{"formula": "acetic acid adsorbed on β-Si3N4(0001) with 6.0 NH2 and 6.0 NH per nm²", "case": "adsorbed as the whole molecule, 0.67 per square nanometre", "xc": "HSE06-D3//r2SCAN+rVV10", "remark": "not checked against measurements", "E_slab+ads − E_slab − E_ads,free [eV]": -0.74}
{"formula": "RhCl3 adsorbed on the Al/Rh-terminated RhAl(110) surface", "xc": "r2SCAN+rVV10//rev-vdW-DF2", "remark": "the same calculation in rev-vdW-DF2 missed its lab check; some starts fell apart, so it may be short-lived", "chemisorption or physisorption energy (negative if bound) [eV]": -4.97, "formation energy relative to Rh(s), HCl(g) and H2(g) [eV]": -2.37}
{"formula": "BCl3 on unpassivated GaN(10-10)", "case": "adsorbed as the whole molecule, 1.01 per square nanometre", "xc": "r2SCAN+rVV10", "remark": "not checked against measurements; at best metastable, as a reacted form is lower in r2SCAN+rVV10", "E_slab+ads − E_slab − E_ads,free [eV]": -0.65}
{"formula": "HNEtMe adsorbed on α-quartz SiO2(0001) with 9.7 geminal silanols per nm²", "case": "coverage 0.70 per nm², intact", "xc": "r2SCAN+rVV10", "remark": "this method missed its lab check; at best metastable, as a reacted form is lower in r2SCAN+rVV10", "E_slab+ads − E_slab − E_ads,free [eV]": -0.79}
{"formula": "NO adsorbed on the Al/Co-terminated CoAl(110) surface", "xc": "RPBE//rev-vdW-DF2", "remark": "the same calculation in rev-vdW-DF2 missed its lab check", "chemisorption or physisorption energy (negative if bound) [eV]": -2.07, "formation energy (gas-phase references: NH3, H2O, H2) [eV]": 2.03}
{"formula": "SiH(NMe2)3 adsorbed on bare Ni(111)", "case": "adsorbed as the whole molecule, 1.20 per square nanometre", "xc": "rev-vdW-DF2", "remark": "the same calculation in r2SCAN+rVV10 missed its lab check; at best metastable, as a reacted form is lower in r2SCAN+rVV10", "E_slab+ads − E_slab − E_ads,free [eV]": -1.25}
{"formula": "Ni(CO)4 on Al/Ni-terminated NiAl(110) with 22.4 preadsorbed Ni atoms per nm²", "case": "surface cell area 0.94 nm²", "xc": "RPBE//rev-vdW-DF2", "remark": "the same calculation in rev-vdW-DF2 missed its lab check on clean surfaces; the surface itself rearranges; an adsorbed state may be short-lived; it may split as it lands", "chemisorption or physisorption energy (negative if bound) [eV]": -1.51}
{"formula": "GeH4 adsorbed on hydroxylated m-HfO2(-111), 2.3 terminal + 2.3 bridging OH nm⁻²", "case": "adsorbed as the whole molecule, 0.76 per square nanometre", "xc": "HSE06-D3//r2SCAN+rVV10", "remark": "not checked against measurements", "E_slab+ads − E_slab − E_ads,free [eV]": -0.53}
{"formula": "SiH3(NiPr2) adsorbed on Ru(0001), with a full layer of H in fcc hollows", "case": "coverage 0.99 per nm², intact", "xc": "vdW-DF2", "remark": "not checked against measurements", "E_slab+ads − E_slab − E_ads,free [eV]": -0.51}
{"formula": "In(NMe2)3 adsorbed on bare wurtzite ZnO(10-10)", "case": "coverage 0.54 per nm², intact", "xc": "r2SCAN+rVV10", "remark": "not checked against measurements; counts from the monomer, though the vapour can be largely dimers", "E_slab+ads − E_slab − E_ads,free [eV]": -4.50}
{"formula": "NH2 adsorbed on amorphous Al2O3 with 7.2 F per nm²", "case": "coverage 0.90 per nm², intact", "xc": "RPBE-D3//r2SCAN+rVV10", "remark": "not checked against measurements; one small patch, and a learned potential made the glass; the surface is metastable, as it has a lower form", "E_slab+ads − E_slab − E_ads,free [eV]": -1.33}
{"formula": "C2H6 adsorbed on TiN(111), with a full layer of O in the places of the next N, and H on one O in three", "case": "coverage 1.08 per nm², intact", "xc": "r2SCAN+rVV10", "remark": "not checked against measurements; an idealized termination", "E_slab+ads − E_slab − E_ads,free [eV]": -0.29}
{"formula": "Ir(EtCp)(cod) adsorbed on Ir(211)", "case": "cod: 1,5-cyclooctadiene", "xc": "RPBE//rev-vdW-DF2", "remark": "the same calculation in rev-vdW-DF2 missed its lab check", "chemisorption or physisorption energy (negative if bound) [eV]": -0.61, "formation energy relative to Ir(s), CH4(g) and H2(g) [eV]": 17.07}
{"formula": "SiH2I2 on (110)-oriented tetragonal MoSi2 with a mixed Mo/Si terminating layer", "xc": "optB88-vdW//rev-vdW-DF2", "remark": "the same calculation in rev-vdW-DF2 missed its lab check", "chemisorption or physisorption energy (negative if bound) [eV]": -2.70, "formation energy (gas-phase references: HI, SiH4, H2) [eV]": -4.07}
{"formula": "chd adsorbed on Al-terminated RuAl(100)", "case": "chd: 1,3-cyclohexadiene", "xc": "optB88-vdW//rev-vdW-DF2", "remark": "the same calculation in rev-vdW-DF2 missed its lab check", "chemisorption or physisorption energy (negative if bound) [eV]": -1.82, "E_f (vs. CH4(g), H2(g)) [eV]": 4.69}
{"formula": "HCl on Cl-precovered Rh(111) (4.0 Cl/nm²)", "case": "surface cell area 1.01 nm²", "xc": "rev-vdW-DF2", "remark": "this method missed its lab check on clean surfaces; an adsorbed state may be short-lived", "chemisorption or physisorption energy (negative if bound) [eV]": -0.31, "adsorption energy difference from the bare surface (positive if weaker) [eV]": 0.02}
{"formula": "HfBr4 adsorbed on silicon (100)-(2×1) with one OH and one H on every dimer, the OH groups lined up on the same side of the row", "case": "adsorbed as the whole molecule, 0.85 per square nanometre", "xc": "RPBE-D3//r2SCAN+rVV10", "remark": "not checked against measurements", "E_slab+ads − E_slab − E_ads,free [eV]": -0.95}
{"formula": "PF3 on CsCl-structured RuSi(110), mixed Ru/Si termination", "xc": "RPBE//rev-vdW-DF2", "remark": "the same calculation in rev-vdW-DF2 missed its lab check", "chemisorption or physisorption energy (negative if bound) [eV]": -0.98, "formation energy (gas-phase references: HF, PH3, H2) [eV]": -1.99}
{"formula": "TaBr3 adsorbed on Al-terminated Al3Ta(110)", "xc": "r2SCAN+rVV10//rev-vdW-DF2", "remark": "the same calculation in rev-vdW-DF2 missed its lab check", "chemisorption or physisorption energy (negative if bound) [eV]": -4.07, "formation energy relative to Ta(s), HBr(g) and H2(g) [eV]": -4.25}
{"formula": "CF4 adsorbed on hydroxylated anatase TiO2(001) with 4.7 × 10¹⁴ terminal OH per cm²", "case": "adsorbed as the whole molecule, 0.78 per square nanometre", "xc": "HSE06-D3//r2SCAN+rVV10", "remark": "not checked against measurements; the real surface's reconstruction is left out", "E_slab+ads − E_slab − E_ads,free [eV]": -0.21}
{"formula": "SiH3Cl adsorbed on Si-terminated NiSi2(111) precovered with 3.3 (EtCp) per nm²", "case": "surface cell area 1.54 nm²", "xc": "optB88-vdW//rev-vdW-DF2", "remark": "the same calculation in rev-vdW-DF2 missed its lab check on clean surfaces; the layer has a lower arrangement that the search missed; the search may have missed a lower arrangement of the layer", "chemisorption or physisorption energy (negative if bound) [eV]": -0.44}
{"formula": "Al(CH3CH(CH2)CH3)Br2 surface species on γ-TiAl(110) cut so that Al forms the outermost layer", "xc": "r2SCAN+rVV10//rev-vdW-DF2", "remark": "the same calculation in rev-vdW-DF2 missed its lab check; the slab's lower magnetic state isn't used", "chemisorption or physisorption energy (negative if bound) [eV]": -2.06, "reaction energy to form it from solid aluminum and gaseous HBr, CH4 and H2 [eV]": -1.43}
{"formula": "NO adsorbed on the Mo (111) facet", "xc": "r2SCAN+rVV10//rev-vdW-DF2", "remark": "the same calculation in rev-vdW-DF2 missed its lab check", "chemisorption or physisorption energy (negative if bound) [eV]": -3.61, "formation energy (gas-phase references: NH3, H2O, H2) [eV]": 0.85}
{"formula": "Al(CH3)3 adsorbed on the Al/Sc-terminated Al3Sc(111) surface", "xc": "r2SCAN+rVV10//rev-vdW-DF2", "remark": "the same calculation in rev-vdW-DF2 missed its lab check", "chemisorption or physisorption energy (negative if bound) [eV]": -1.15, "formation energy relative to Al(s), CH4(g) and H2(g) [eV]": 1.02}